Computed values

Calculations on orthorhombic MnGe<sub>2</sub>O<sub>6</sub> (space group Pnnm) (temperature: 300, grain: 20) with r2SCAN (remark: without scattering by spins) yield a r2SCAN Boltzmann-transport lattice thermal conductivity κ<sub>l</sub> along the best-conducting direction at 300 K of 54.80 W/m·K, an average LTC at 300 K excluding isotope scattering, from r2SCAN Boltzmann transport calculations of 37.54 W/m·K, an a-axis lattice thermal conductivity at 300 K (r2SCAN, phonon BTE) of 24.14 W/m·K, a r2SCAN lattice thermal conductivity κ<sub>L</sub> in the b direction at 300 K from the phonon Boltzmann equation of 29.47 W/m·K and a κ<sub>L</sub>,c(300 K) from DFT (r2SCAN) + phonon BTE of 54.80 W/m·K.

With r2SCAN+rVV10, we obtain for Rb7NbBi2Sb2 (space group Pmn21) a r2SCAN Boltzmann-transport lattice thermal conductivity κ<sub>l</sub> along the best-conducting direction at 300 K of 0.31 W/m·K.

With r2SCAN, we obtain for orthorhombic La<sub>3</sub>GaO<sub>6</sub> (space group Cmc2<sub>1</sub>) (temperature: 300) a r2SCAN Boltzmann-transport lattice thermal conductivity κ<sub>l</sub> along the best-conducting direction at 300 K of 3.99 W/m·K, an average LTC at 300 K excluding isotope scattering, from r2SCAN Boltzmann transport calculations of 3.19 W/m·K, a four-phonon (4ph) share of scattering among the phonons responsible for heat transport at 300 K from the Peierls–Boltzmann equation in r2SCAN of 6.9 %, a phonon MFP at 50% of cumulative κ<sub>L</sub> at 300 K from the Boltzmann transport equation with r2SCAN of 51.8 nm, an a-axis lattice thermal conductivity at 300 K (r2SCAN, phonon BTE) of 3.01 W/m·K and a r2SCAN lattice thermal conductivity κ<sub>L</sub> in the b direction at 300 K from the phonon Boltzmann equation of 2.57 W/m·K.

Calculations on tetragonal Ga<sub>2</sub>Te<sub>5</sub> (space group I4/m) (temperature: 300) with r2SCAN+rVV10 yield a r2SCAN Boltzmann-transport lattice thermal conductivity κ<sub>l</sub> along the best-conducting direction at 300 K of 4.24 W/m·K, an average LTC at 300 K excluding isotope scattering, from r2SCAN Boltzmann transport calculations of 3.17 W/m·K, a four-phonon (4ph) share of scattering among the phonons responsible for heat transport at 300 K from the Peierls–Boltzmann equation in r2SCAN of 7.4 %, a phonon MFP at 50% of cumulative κ<sub>L</sub> at 300 K from the Boltzmann transport equation with r2SCAN of 55.4 nm, an a-axis lattice thermal conductivity at 300 K (r2SCAN, phonon BTE) of 2.55 W/m·K and a r2SCAN lattice thermal conductivity κ<sub>L</sub> in the b direction at 300 K from the phonon Boltzmann equation of 2.55 W/m·K.

With r2SCAN, we obtain for monoclinic Al<sub>2</sub>SnO<sub>5</sub> (space group P2/m) (temperature: 300, grain: 20) a r2SCAN Boltzmann-transport lattice thermal conductivity κ<sub>l</sub> along the best-conducting direction at 300 K of 40.28 W/m·K, an average LTC at 300 K excluding isotope scattering, from r2SCAN Boltzmann transport calculations of 25.82 W/m·K, a four-phonon (4ph) share of scattering among the phonons responsible for heat transport at 300 K from the Peierls–Boltzmann equation in r2SCAN of 14.8 %, a phonon MFP at 50% of cumulative κ<sub>L</sub> at 300 K from the Boltzmann transport equation with r2SCAN of 64.6 nm, an a-axis lattice thermal conductivity at 300 K (r2SCAN, phonon BTE) of 20.01 W/m·K and a r2SCAN lattice thermal conductivity κ<sub>L</sub> in the b direction at 300 K from the phonon Boltzmann equation of 40.28 W/m·K.

Calculations on hexagonal BHS (space group P6<sub>3</sub>mc) (temperature: 300, grain: 20) with r2SCAN+rVV10 yield a r2SCAN Boltzmann-transport lattice thermal conductivity κ<sub>l</sub> along the best-conducting direction at 300 K of 99.33 W/m·K, an average LTC at 300 K excluding isotope scattering, from r2SCAN Boltzmann transport calculations of 73.03 W/m·K, a four-phonon (4ph) share of scattering among the phonons responsible for heat transport at 300 K from the Peierls–Boltzmann equation in r2SCAN of 9.7 %, a phonon MFP at 50% of cumulative κ<sub>L</sub> at 300 K from the Boltzmann transport equation with r2SCAN of 96.5 nm, an a-axis lattice thermal conductivity at 300 K (r2SCAN, phonon BTE) of 99.33 W/m·K and a r2SCAN lattice thermal conductivity κ<sub>L</sub> in the b direction at 300 K from the phonon Boltzmann equation of 99.33 W/m·K.

With r2SCAN, we obtain for trigonal YZr<sub>2</sub>Co<sub>2</sub>NiSb<sub>3</sub> (space group P3m1) (temperature: 300) a r2SCAN Boltzmann-transport lattice thermal conductivity κ<sub>l</sub> along the best-conducting direction at 300 K of 12.12 W/m·K, an average LTC at 300 K excluding isotope scattering, from r2SCAN Boltzmann transport calculations of 11.85 W/m·K, a four-phonon (4ph) share of scattering among the phonons responsible for heat transport at 300 K from the Peierls–Boltzmann equation in r2SCAN of 5.3 %, a phonon MFP at 50% of cumulative κ<sub>L</sub> at 300 K from the Boltzmann transport equation with r2SCAN of 34.4 nm, an a-axis lattice thermal conductivity at 300 K (r2SCAN, phonon BTE) of 12.12 W/m·K and a r2SCAN lattice thermal conductivity κ<sub>L</sub> in the b direction at 300 K from the phonon Boltzmann equation of 12.12 W/m·K.

Calculations on LiBO2 (space group I-42d) (temperature: 300) with r2SCAN yield a r2SCAN Boltzmann-transport lattice thermal conductivity κ<sub>l</sub> along the best-conducting direction at 300 K of 37.74 W/m·K, an average LTC at 300 K excluding isotope scattering, from r2SCAN Boltzmann transport calculations of 36.37 W/m·K, a four-phonon (4ph) share of scattering among the phonons responsible for heat transport at 300 K from the Peierls–Boltzmann equation in r2SCAN of 4.0 %, a phonon MFP at 50% of cumulative κ<sub>L</sub> at 300 K from the Boltzmann transport equation with r2SCAN of 72.2 nm, an a-axis lattice thermal conductivity at 300 K (r2SCAN, phonon BTE) of 33.91 W/m·K and a r2SCAN lattice thermal conductivity κ<sub>L</sub> in the b direction at 300 K from the phonon Boltzmann equation of 33.91 W/m·K.

Calculations on monoclinic CuCdAuSiTe<sub>4</sub> (space group Pc) with r2SCAN+rVV10 yield a r2SCAN Boltzmann-transport lattice thermal conductivity κ<sub>l</sub> along the best-conducting direction at 300 K of 0.54 W/m·K.

Calculations on cubic Ru<sub>2</sub>TaIn (space group Fm-3m) (temperature: 300) with r2SCAN+rVV10 (remark: without scattering by electrons) yield a r2SCAN Boltzmann-transport lattice thermal conductivity κ<sub>l</sub> along the best-conducting direction at 300 K of 24.19 W/m·K, an average LTC at 300 K excluding isotope scattering, from r2SCAN Boltzmann transport calculations of 26.12 W/m·K, an a-axis lattice thermal conductivity at 300 K (r2SCAN, phonon BTE) of 24.19 W/m·K, a r2SCAN lattice thermal conductivity κ<sub>L</sub> in the b direction at 300 K from the phonon Boltzmann equation of 24.19 W/m·K and a κ<sub>L</sub>,c(300 K) from DFT (r2SCAN) + phonon BTE of 24.19 W/m·K.

Calculations on orthorhombic MgCd<sub>5</sub>As<sub>4</sub> (space group Ibca) (temperature: 300) with r2SCAN+rVV10 yield a r2SCAN Boltzmann-transport lattice thermal conductivity κ<sub>l</sub> along the best-conducting direction at 300 K of 0.50 W/m·K, an average LTC at 300 K excluding isotope scattering, from r2SCAN Boltzmann transport calculations of 0.45 W/m·K, a four-phonon (4ph) share of scattering among the phonons responsible for heat transport at 300 K from the Peierls–Boltzmann equation in r2SCAN of 20.4 %, a phonon MFP at 50% of cumulative κ<sub>L</sub> at 300 K from the Boltzmann transport equation with r2SCAN of 25.6 nm, an a-axis lattice thermal conductivity at 300 K (r2SCAN, phonon BTE) of 0.44 W/m·K and a r2SCAN lattice thermal conductivity κ<sub>L</sub> in the b direction at 300 K from the phonon Boltzmann equation of 0.50 W/m·K.

With r2SCAN+rVV10, we obtain for ZnAl2GeSb4 (space group I-42m) (temperature: 300) a r2SCAN Boltzmann-transport lattice thermal conductivity κ<sub>l</sub> along the best-conducting direction at 300 K of 26.70 W/m·K, an average LTC at 300 K excluding isotope scattering, from r2SCAN Boltzmann transport calculations of 27.05 W/m·K, a four-phonon (4ph) share of scattering among the phonons responsible for heat transport at 300 K from the Peierls–Boltzmann equation in r2SCAN of 15.1 %, a phonon MFP at 50% of cumulative κ<sub>L</sub> at 300 K from the Boltzmann transport equation with r2SCAN of 799.4 nm, an a-axis lattice thermal conductivity at 300 K (r2SCAN, phonon BTE) of 26.70 W/m·K and a r2SCAN lattice thermal conductivity κ<sub>L</sub> in the b direction at 300 K from the phonon Boltzmann equation of 26.70 W/m·K.